DFT results

According to DFT-r2SCAN, MgMn2Au8 (space group C2/m) has a DOS at E_F of 0.29 per eV per atom.